Simulation summary

Ga4AlN2P3 (space group R3m), Pb at the Ga position (site 3 of 4), 1 in every 12 substituted
functional: LDA
remark: doubtful: it includes the strain energy of another functional's geometry
substitutional energy: 1.03 eV

TiV2Si6 (space group C222), Nb substituting for V, 1 in 8
functional: r²SCAN
substitutional energy: -0.10 eV

β-Ba2TiO4, Lu at the Ti position, 1 in every 4 substituted
functional: r²SCAN
substitutional energy: 3.65 eV

Ti5Ru4Ga (space group P4/mmm), Al at the Ga position, 1 in every 4 substituted
functional: r2SCAN-L
remark: doubtful: it includes the strain energy of another functional's geometry
substitutional energy: 0.06 eV